DFT results

r²SCAN run on Cu5PtY6 (#65) finished: interband part of Im ε(ω) at a photon energy of 3 eV = 6.3, interband part of Im ε(ω) at a photon energy of 5 eV = 9.6